Calculated properties

* Fe$_5$Ir(100) slab [No. 65], 4.0 Å film: HSE06 work function 4.9 eV
* Hf2RuAl3 [R-3m], neutral Al-on-Hf antisite, 24-atom cell, from the pure elements: LDA (remark: doubtful: it includes the strain energy of another functional's geometry) defect formation energy 0.9 eV
* MgAgSn(110) slab [No. 216], 4.6 Å film: HSE06 (remark: doubtful) density of states within about 0.2 eV of the Fermi level 0.452 states/eV per atom
* NbIr$_4$Al$_5$ [No. 123]: PET-OMat-S (machine-learned potential) shear modulus (Hill average) 104.7 GPa, Young's modulus (Hill average) 267.8 GPa, elastic constant C11 353.1 GPa, elastic constant C12 115.2 GPa, elastic constant C13 149.6 GPa, elastic constant C33 282.0 GPa
* BaSrMnO$_4$ [No. 107], La$_{\mathrm{Sr}}$, 1 in 4: r2SCAN theoretical widest gap near the Fermi level 0.531 eV, theoretical gap between filled and empty levels 0.000 eV
* LaSnSe(100) slab [No. 129], 16.7 Å film: PBEsol work function 3.6 eV
* Cd5ZnS4Te2 [Pmm2]: PBEsol mean electron mass 0.08 m_e
* antimony tritelluride [No. 43]: PET-MAD-S 1.6 (machine-learned potential) lowest optical phonon at the zone centre (negative if imaginary) -38.03 cm⁻¹
* ordered W$_{0.75}$Mo$_{0.25}$S$_{1.75}$Se$_{0.25}$ [No. 6], Cl$_{\mathrm{S}}$ (site 6 of 7), 1 in 28: HSE06 (remark: doubtful: a missing or small moment may come from starting with too little spin, or none) theoretical widest gap near the Fermi level 1.364 eV, theoretical gap between filled and empty levels 0.000 eV
* Ba$_2$RhAgN [No. 123]: HSE06 theoretical band gap 0.0 eV
* Co$_2$NiAl$_3$(11-20) slab [No. 156], 8.1 Å film: PBEsol density of states within about 0.2 eV of the Fermi level 0.784 states/eV per atom, spin polarisation near the Fermi level -44.17 %, largest spin moment on one atom 1.544 μB
* Mn$_3$CoSi(001) slab [No. 198], 11.9 Å film: PBEsol (remark: doubtful: the cells may differ in a second way, such as a distortion that only some of them made, so their differences needn't come from the stated change) mean distance to the nearest neighbour 2.274 Å, distance between the film's outermost nuclei 10.89 Å, shortest distance between two atoms 2.190 Å